Relaxed structures from a DFT study of Zn substituting for Ni at the (011) twin boundary in MnP-type NiSi

They can include metastable forms and reference structures, such as a clean host or a free molecule. Learned potentials proposed many of the starting structures, and made any amorphous part.

A slab (Ni79Si80Zn), relaxed in r2SCAN with the first 24 atoms held:
160
Lattice="5.111 6.4961 0 -5.111 6.4961 0 0 0 40.47" pbc="T T F"
Si -0.293 2.347 19.711
Si 0.298 5.595 19.711
Si -0.293 8.843 19.711
Si 0.298 12.091 19.711
Si -2.95 4.055 20.719
Si 2.161 4.055 20.719
Si -2.156 7.303 20.719
Si 2.955 7.303 20.719
Ni 1.278 2.13 21.662
Ni -1.276 2.772 21.68
Ni -1.273 5.379 21.662
Ni 3.838 5.378 21.662
Ni -3.829 6.02 21.68
Ni 1.282 6.02 21.68
Ni 1.278 8.627 21.662
Ni -1.276 9.268 21.68
Si -0.399 0.802 22.62
Si 0.404 4.05 22.62
Si -0.399 7.298 22.62
Si 0.404 10.546 22.62
Si -2.842 5.568 23.636
Si 2.269 5.568 23.636
Si -2.263 8.816 23.636
Si 2.848 8.816 23.636
Si -2.957 5.704 6.502
Si 2.154 5.704 6.502
Si -2.151 8.953 6.503
Si 2.96 8.953 6.503
Ni 1.283 3.757 7.286
Ni -1.279 7.005 7.286
Ni 3.832 7.005 7.285
Ni 1.283 10.253 7.286
Ni -1.343 4.394 7.514
Ni -3.764 7.642 7.514
Ni 1.347 7.642 7.513
Ni -1.344 10.89 7.514
Si -0.347 2.457 8.211
Si 0.352 5.705 8.211
Si -0.348 8.953 8.211
Si 0.351 12.201 8.211
Si -2.886 4.22 9.261
Si 2.225 4.22 9.261
Si -2.221 7.468 9.261
Si 2.89 7.467 9.261
Ni 1.233 2.286 10.027
Ni -1.229 5.534 10.027
Ni 3.882 5.534 10.027
Ni 1.233 8.782 10.027
Ni -1.305 2.861 10.345
Ni -3.802 6.109 10.345
Ni 1.309 6.109 10.345
Ni -1.305 9.357 10.345
Si -0.356 0.924 11.129
Si 0.36 4.172 11.129
Si -0.355 7.42 11.13
Si 0.36 10.668 11.129
Si -2.197 5.813 12.093
Si 2.913 5.813 12.093
Si -2.909 9.061 12.093
Si 2.202 9.061 12.093
Ni -1.237 3.87 12.882
Ni -3.87 7.118 12.882
Ni 1.241 7.118 12.882
Ni -1.237 10.366 12.882
Ni 1.318 4.454 13.209
Ni -1.314 7.703 13.209
Ni 3.797 7.703 13.209
Ni 1.318 10.95 13.208
Si 0.365 2.51 13.998
Si -0.36 5.758 13.998
Si 0.365 9.006 13.998
Si -0.361 12.254 13.998
Si -2.195 4.118 14.962
Si 2.917 4.118 14.962
Si -2.913 7.366 14.962
Si 2.199 7.365 14.962
Ni -1.237 2.172 15.738
Ni -3.87 5.42 15.737
Ni 1.241 5.42 15.738
Ni -1.237 8.669 15.738
Ni 1.317 2.752 16.086
Ni -1.312 6.001 16.085
Ni 3.799 6 16.086
Ni 1.317 9.248 16.086
Si 0.368 0.805 16.876
Si -0.364 4.053 16.876
Si 0.368 7.301 16.876
Si -0.364 10.55 16.876
Si -2.904 5.648 17.825
Si 2.207 5.649 17.825
Si -2.202 8.897 17.826
Si 2.909 8.897 17.825
Ni 1.242 3.717 18.601
Ni -1.238 6.965 18.601
Ni 3.873 6.965 18.602
Ni 1.242 10.213 18.602
Ni -1.334 4.271 18.978
Ni -3.772 7.519 18.977
Ni 1.339 7.519 18.977
Ni -1.334 10.767 18.978
Ni 1.222 7.482 24.349
Ni -1.216 4.238 24.353
Ni -3.891 7.486 24.358
Ni -1.215 10.736 24.359
Ni 1.32 3.693 24.747
Ni -1.315 6.94 24.745
Ni 3.8 6.942 24.744
Ni 1.318 10.187 24.739
Si -0.337 2.373 25.517
Si 0.341 5.617 25.513
Si -0.336 8.864 25.506
Si 0.345 12.113 25.516
Si -2.196 4.012 26.46
Si 2.938 4.006 26.47
Si -2.928 7.261 26.467
Si 2.194 7.251 26.459
Ni 1.246 2.712 27.276
Ni -1.249 5.956 27.269
Ni 3.88 5.953 27.275
Ni 1.242 9.199 27.261
Ni -1.323 2.123 27.588
Ni -3.799 5.373 27.598
Ni 1.322 5.361 27.585
Ni -1.309 8.611 27.581
Si -0.371 4.065 28.35
Si 0.374 7.312 28.348
Si 0.354 0.82 28.385
Si -0.33 10.547 28.405
Si -2.219 5.636 29.349
Si 2.928 5.646 29.336
Si -2.891 8.889 29.337
Si 2.166 8.925 29.359
Ni 1.253 4.326 30.054
Ni -1.226 7.581 30.074
Ni 3.843 7.592 30.101
Ni 1.232 10.852 30.227
Ni -1.329 3.741 30.413
Ni -3.79 7.018 30.438
Ni 1.325 7.004 30.417
Ni -1.313 10.279 30.469
Si -0.335 5.674 31.147
Si 0.306 2.44 31.208
Si 0.311 8.924 31.253
Si -0.389 12.239 31.312
Si 2.184 3.894 32.149
Si -2.133 7.195 32.21
Si -2.831 3.831 32.314
Si 2.86 7.199 32.265
Ni -3.783 5.806 32.774
Ni 1.177 5.863 32.878
Ni -1.239 9.147 33.01
Ni 1.29 1.935 33.148
Ni -1.157 2.551 33.051
Ni -1.23 5.208 33.131
Ni 1.227 8.496 33.247
Si 4.743 6.858 33.774
Si 0.29 10.59 33.823
Si 0.506 3.943 34.006
Si -0.424 7.137 34.005
Zn 3.059 5.031 34.245

A slab (Ni79Si80Zn), relaxed in r2SCAN with the first 24 atoms held:
160
Lattice="5.111 6.4961 0 -5.111 6.4961 0 0 0 40.47" pbc="T T F"
Si -0.293 2.347 19.711
Si 0.298 5.595 19.711
Si -0.293 8.843 19.711
Si 0.298 12.091 19.711
Si -2.95 4.055 20.719
Si 2.161 4.055 20.719
Si -2.156 7.303 20.719
Si 2.955 7.303 20.719
Ni 1.278 2.13 21.662
Ni -1.276 2.772 21.68
Ni -1.273 5.379 21.662
Ni 3.838 5.378 21.662
Ni -3.829 6.02 21.68
Ni 1.282 6.02 21.68
Ni 1.278 8.627 21.662
Ni -1.276 9.268 21.68
Si -0.399 0.802 22.62
Si 0.404 4.05 22.62
Si -0.399 7.298 22.62
Si 0.404 10.546 22.62
Si -2.842 5.568 23.636
Si 2.269 5.568 23.636
Si -2.263 8.816 23.636
Si 2.848 8.816 23.636
Si 2.103 5.673 6.493
Si -2.865 5.659 6.614
Si 2.99 8.911 6.592
Si -2.337 8.771 6.719
Ni 1.264 3.74 7.315
Ni -1.248 6.949 7.34
Ni 3.778 6.93 7.319
Ni 1.303 10.211 7.287
Ni 1.331 7.608 7.528
Ni -1.367 10.855 7.517
Ni -1.292 4.291 7.661
Si -0.183 2.249 8.137
Si 0.365 12.25 8.127
Si -0.349 8.946 8.187
Si 0.386 5.676 8.276
Si -2.931 4.223 9.277
Si 2.235 4.205 9.278
Si -2.241 7.435 9.268
Si 2.871 7.446 9.271
Ni 1.243 2.269 10.038
Ni -1.231 5.509 10.043
Ni 3.886 5.523 10.035
Ni 1.219 8.764 10.035
Ni -1.298 2.86 10.25
Ni -3.819 6.109 10.31
Ni -1.305 9.34 10.34
Ni 1.317 6.086 10.393
Si -0.364 0.938 11.112
Si 0.354 4.142 11.135
Si -0.37 7.402 11.13
Si 0.359 10.664 11.133
Si -2.217 5.808 12.091
Si 2.929 5.808 12.103
Si -2.901 9.059 12.102
Si 2.224 9.055 12.071
Ni -1.241 3.87 12.879
Ni -3.878 7.12 12.875
Ni 1.245 7.117 12.876
Ni -1.229 10.361 12.888
Ni 1.318 4.455 13.21
Ni -1.316 7.696 13.214
Ni 3.797 7.695 13.212
Ni 1.321 10.938 13.217
Si 0.359 2.511 13.996
Si -0.361 5.757 13.996
Si 0.368 8.994 13.997
Si -0.354 12.249 14
Si -2.191 4.114 14.964
Si 2.918 4.115 14.964
Si -2.918 7.363 14.958
Si 2.198 7.362 14.961
Ni -1.236 2.167 15.743
Ni -3.87 5.416 15.742
Ni 1.241 5.417 15.738
Ni -1.238 8.662 15.74
Ni 1.315 2.75 16.083
Ni -1.313 5.999 16.084
Ni 3.8 5.998 16.085
Ni 1.317 9.246 16.084
Si 0.371 0.802 16.877
Si -0.365 4.051 16.876
Si 0.37 7.298 16.874
Si -0.364 10.545 16.876
Si -2.903 5.649 17.827
Si 2.208 5.648 17.824
Si -2.205 8.897 17.825
Si 2.907 8.897 17.826
Ni 1.242 3.717 18.6
Ni -1.237 6.966 18.6
Ni 3.874 6.966 18.6
Ni 1.242 10.213 18.601
Ni -1.334 4.271 18.978
Ni -3.772 7.519 18.979
Ni 1.338 7.518 18.977
Ni -1.334 10.767 18.977
Ni -1.215 4.239 24.357
Ni -3.89 7.486 24.356
Ni 1.221 7.487 24.356
Ni -1.214 10.733 24.353
Ni 1.318 3.692 24.745
Ni -1.313 6.939 24.742
Ni 3.798 6.94 24.743
Ni 1.319 10.189 24.745
Si -0.341 2.37 25.516
Si 0.346 5.62 25.511
Si -0.337 8.865 25.515
Si 0.343 12.114 25.516
Si -2.184 4.015 26.465
Si 2.934 4.008 26.462
Si -2.921 7.261 26.463
Si 2.194 7.262 26.463
Ni 1.244 2.713 27.263
Ni -1.237 5.959 27.265
Ni 3.872 5.957 27.27
Ni 1.246 9.21 27.268
Ni -1.318 2.132 27.599
Ni -3.794 5.373 27.597
Ni 1.327 5.368 27.583
Ni -1.308 8.618 27.592
Si 0.354 0.826 28.368
Si -0.35 4.072 28.377
Si 0.381 7.315 28.362
Si -0.355 10.564 28.386
Si -2.195 5.657 29.339
Si 2.913 5.681 29.348
Si -2.908 8.914 29.335
Si 2.194 8.928 29.356
Ni 1.258 4.352 30.118
Ni -1.229 7.605 30.072
Ni 3.862 7.618 30.137
Ni 1.245 10.86 30.144
Ni -1.313 3.785 30.447
Ni -3.785 7.025 30.422
Ni 1.33 7.042 30.448
Ni -1.328 10.284 30.45
Si 0.349 2.459 31.221
Si -0.31 5.717 31.209
Si 0.309 8.958 31.239
Si -0.349 12.23 31.216
Si -2.174 7.265 32.156
Si -2.901 3.948 32.263
Si 2.209 4.006 32.274
Si 2.898 7.226 32.287
Ni -1.196 2.659 32.948
Ni -3.869 5.918 32.926
Ni 1.192 5.927 33.001
Ni -1.232 9.176 33.002
Ni 1.29 2.044 33.237
Ni -1.295 5.296 33.173
Ni 3.845 5.301 33.207
Ni 1.266 8.535 33.223
Si 0.382 3.987 33.958
Si 0.402 10.497 33.97
Si -0.395 0.736 34.058
Si -0.366 7.241 34.091
Zn -2.644 7.052 34.749
